First-principles data

We ran r2SCAN-D4//ωB97X-D3(BJ) on the gas-phase dipolar dissociation e⁻ + ZnCl2(PH3) → ZnCl2⁻ + PH3⁺ + e⁻ (remark: not checked against measurements) and found that its thermochemical threshold Eth(0 K) is 8.93 eV. We ran CCSD(T)//ωB97X-D3(BJ) on the gas-phase dissociative electron attachment e⁻ + iPrOH → CH3CHOH⁻ + CH3 (parent molecule: isopropanol) (remark: not checked against measurements) and found that its thermochemical threshold Eth(0 K) is 3.91 eV. We ran PBE0-D3(BJ)//ωB97X-D3(BJ) on the electron-impact fragmentation of SiHFI gas into the cation SiHI⁺ and the atomic anion F⁻ (remark: not checked against measurements) and found that its thermochemical threshold Eth(0 K) is 10.47 eV. We ran ωB97M-V//ωB97X-D3(BJ) on dissociative ionization of gaseous Rh(CO)3 to Rh(CO)2⁺ + CO + 2e⁻ by electron impact (remark: not checked against measurements; a ground state's spin is unsure) and found that its thermochemical threshold Eth(0 K) is 8.91 eV. We ran PBE0-D3(BJ)//ωB97X-D3(BJ) on the gas-phase ion-pair formation e⁻ + PbF3 → PbF2⁺ + F⁻ + e⁻ (remark: not checked against measurements) and found that its thermochemical threshold Eth(0 K) is 9.52 eV. When the gas-phase dissociative ionization e⁻ + WCl4(OH) → WCl3(OH) + Cl⁺ + 2 e⁻ is calculated with B2GP-PLYP-D3(BJ)//ωB97X-D3(BJ) (remark: not checked against measurements), the thermochemical threshold Eth(0 K) is 16.17 eV. When the gas-phase ion-pair formation e⁻ + AlBr3(PMe3) → AlBr3⁻ + PMe3⁺ + e⁻ is calculated with ωB97M-V//ωB97X-D3(BJ) (remark: not checked against measurements), the thermochemical threshold Eth(0 K) is 7.91 eV. We ran PBE0-D3(BJ)//ωB97X-D3(BJ) on the gas-phase dissociative electron attachment e⁻ + CH2=CMeCOOMe → CH3OCO + CH3CCH2⁻ (parent molecule: methyl methacrylate) (remark: not checked against measurements) and found that its thermochemical threshold Eth(0 K) is 3.77 eV. We ran PBE0-D3(BJ)//ωB97X-D3(BJ) on the gas-phase dissociative electron attachment e⁻ + Si(OtBu)3 → Si(OtBu)2 + OtBu⁻ (remark: not checked against measurements) and found that its thermochemical threshold Eth(0 K) is 1.31 eV. We ran r2SCAN-D4//ωB97X-D3(BJ) on the gas-phase dissociative electron attachment e⁻ + CdMe2 → CdMe⁻ + CH3 (remark: not checked against measurements) and found that its thermochemical threshold Eth(0 K) is 1.58 eV. We ran B2GP-PLYP-D3(BJ)//ωB97X-D3(BJ) on the gas-phase dissociative ionization e⁻ + GaMe(NiPr2) → Ga(NiPr2) + CH3⁺ + 2 e⁻ (remark: not checked against measurements) and found that its thermochemical threshold Eth(0 K) is 10.78 eV. When the gas-phase dissociative ionization e⁻ + InMe(OiPr) → InMe⁺ + OiPr + 2 e⁻ is calculated with PBE0-D3(BJ)//ωB97X-D3(BJ) (remark: not checked against measurements), the thermochemical threshold Eth(0 K) is 9.16 eV. When the gas-phase ion-pair formation e⁻ + SeH(OiPr) → SeH⁻ + OiPr⁺ (rearranged) + e⁻ is calculated with r2SCAN-D4//ωB97X-D3(BJ) (remark: not checked against measurements), the thermochemical threshold Eth(0 K) is 5.62 eV. When the gas-phase dissociative electron attachment e⁻ + AlH2(iPr) → AlH2 + iPr⁻ is calculated with PBE0-D3(BJ)//ωB97X-D3(BJ) (remark: not checked against measurements), the thermochemical threshold Eth(0 K) is 3.23 eV. We ran ωB97M-V//ωB97X-D3(BJ) on the gas-phase electron–SnF(OH)2 collision process yielding the Sn(OH)2⁺ fragment ion, a neutral F atom and 2 free electrons (remark: not checked against measurements) and found that its thermochemical threshold Eth(0 K) is 12.35 eV. When the gas-phase dissociative ionization e⁻ + AlHEt → AlEt⁺ + H + 2 e⁻ is calculated with ωB97M-V//ωB97X-D3(BJ) (remark: not checked against measurements), the thermochemical threshold Eth(0 K) is 9.31 eV. When the gas-phase dissociative electron attachment e⁻ + ScCl2(OEt) → ScCl(OEt) + Cl⁻ is calculated with CCSD(T)//ωB97X-D3(BJ) (remark: not checked against measurements), the thermochemical threshold Eth(0 K) is 1.79 eV. We ran CCSD(T)//ωB97X-D3(BJ) on F atom elimination from NiF2 upon gas-phase electron capture to leave the NiF⁻ anion (remark: not checked against measurements; a ground state's spin is unsure; an electronic state is unsure) and found that its thermochemical threshold Eth(0 K) is 3.82 eV. When the gas-phase dissociative ionization e⁻ + HfCl3(NHMe) → HfCl3 + NHMe⁺ (rearranged) + 2 e⁻ is calculated with PBE0-D3(BJ)//ωB97X-D3(BJ) (remark: not checked against measurements), the thermochemical threshold Eth(0 K) is 10.40 eV. We ran r2SCAN-D4//ωB97X-D3(BJ) on the gas-phase dissociative electron attachment e⁻ + OsO2Cl2 → OsO2Cl⁻ + Cl (remark: not checked against measurements) and found that its thermochemical threshold Eth(0 K) is 0.11 eV. We ran PBE0-D3(BJ)//ωB97X-D3(BJ) on the gas-phase ion-pair formation e⁻ + GeH3F → GeH2F⁺ + H⁻ + e⁻ (remark: not checked against measurements) and found that its thermochemical threshold Eth(0 K) is 11.15 eV. When the electron-impact fragmentation of AlOF2 gas into the cation AlOF⁺ and the atomic anion F⁻ is calculated with B2GP-PLYP-D3(BJ)//ωB97X-D3(BJ) (remark: not checked against measurements), the thermochemical threshold Eth(0 K) is 11.86 eV. We ran ωB97M-V//ωB97X-D3(BJ) on the gas-phase ion-pair formation e⁻ + Si(CH2Ph)F3 → Si(CH2Ph)F2⁺ (rearranged) + F⁻ + e⁻ (remark: not checked against measurements) and found that its thermochemical threshold Eth(0 K) is 10.36 eV. When the electron-induced loss of a singly charged bromine cation from gas-phase RuBr2(CO)4 leaving neutral RuBr(CO)4 and 2 free electrons is calculated with PBE0-D3(BJ)//ωB97X-D3(BJ) (remark: not checked against measurements), the thermochemical threshold Eth(0 K) is 14.36 eV. When the electron-induced loss of a singly charged hydrogen cation from gas-phase PtH2 leaving neutral PtH and 2 free electrons is calculated with ωB97M-V//ωB97X-D3(BJ) (remark: not checked against measurements; unsure, as CCSD(T) disagrees; includes a large, rough spin-orbit shift), the thermochemical threshold Eth(0 K) is 16.32 eV. We ran r2SCAN-D4//ωB97X-D3(BJ) on the gas-phase dissociative electron attachment e⁻ + CoMe → Co + CH3⁻ (remark: not checked against measurements; the double hybrid and the other functionals disagree) and found that its thermochemical threshold Eth(0 K) is 2.49 eV. We ran r2SCAN-D4//ωB97X-D3(BJ) on the gas-phase dissociative electron attachment e⁻ + hmds → (CH3)3SiN + SiMe3⁻ (parent molecule: bis(trimethylsilyl)aminyl radical) (remark: not checked against measurements) and found that its thermochemical threshold Eth(0 K) is 3.59 eV. When the gas-phase dissociative electron attachment e⁻ + Ru(O)H2 → Ru(O)H + H⁻ is calculated with ωB97M-V//ωB97X-D3(BJ) (remark: not checked against measurements), the thermochemical threshold Eth(0 K) is 1.98 eV. We ran B2GP-PLYP-D3(BJ)//ωB97X-D3(BJ) on the gas-phase ion-pair formation e⁻ + HfCl2(OiPr) → HfCl2⁻ + OiPr⁺ (rearranged) + e⁻ (remark: not checked against measurements) and found that its thermochemical threshold Eth(0 K) is 9.73 eV. We ran r2SCAN-D4//ωB97X-D3(BJ) on H atom elimination from RhH(PF3)3 upon gas-phase electron capture to leave the Rh(PF3)3⁻ anion (remark: not checked against measurements) and found that its thermochemical threshold Eth(0 K) is -0.09 eV. When the gas-phase ion-pair formation e⁻ + PMe3 → PMe2⁺ + CH3⁻ + e⁻ is calculated with CCSD(T)//ωB97X-D3(BJ) (remark: not checked against measurements), the thermochemical threshold Eth(0 K) is 11.00 eV. We ran B2GP-PLYP-D3(BJ)//ωB97X-D3(BJ) on Cl atom elimination from SiClBr upon gas-phase electron capture to leave the SiBr⁻ anion (remark: not checked against measurements) and found that its thermochemical threshold Eth(0 K) is 3.04 eV.